Simulation summary

We ran DFT-HSE06 on the (100) ordered HgSe₀.₅Te₀.₅ surface (No. 115) (t_film = 11.2 Å) and found that its computed minimum direct energy gap is 0.886 eV.
When the (112̄0) Hf₃ScC₂S₂ surface (No. 156) (t_film = 6.7 Å) is calculated with DFT-PBEsol, the electronic density of states near the Fermi level (within about 0.2 eV) is 0.511 states/eV per atom.